Simulation summary

## α-cristobalite SiO2(101) with 4.9 single silanols per nm², C atom (in C8H18MoN2; bonded to 3 H and C; one of 6 alike) of the adsorbed product of the step O-Mo(NtBu)2(NMe2)* + H → O-Mo(NtBu)2* + HNMe2 (earlier: Mo(NtBu)2(NMe2)2 binds at O-H and loses NMe2 as HNMe2), coverage 0.61 per nm²
r2SCAN on r2SCAN+rVV10 geometries results
remark: the product may have lower forms
ground-state q<sub>Bader</sub>(C): 0.00 e
Bader charge of C with the core hole (hole charge included): -1.10 e
Bader electron gain ΔN of the adsorbate in response to core ionization (overestimates the transferred charge): 0.09
range of initial-state C 1s core-level shifts among like atoms (max − min): 0.28 eV